First-principles data

Ca4MgIn5 (P4/mmm) | r2SCAN | electrons per atom (filled shells, In 5s): 1.6 | band centre from the Fermi level (filled shells, In 5s): -5.27 eV | electrons per atom (filled shells, In 5p): 2.7 | band centre from the Fermi level (filled shells, In 5p): -1.83 eV
KGa3 (I-4m2) | r2SCAN | electron density of states mass: 3.0 m_e | effective density of conduction states at 300 K: 1.3e+20 per cm³ | distance to the next conduction band: 0.36 eV | hole mass: 0.24 m_e | hole density of states mass: 2.1 m_e | effective density of valence states at 300 K: 7.9e+19 per cm³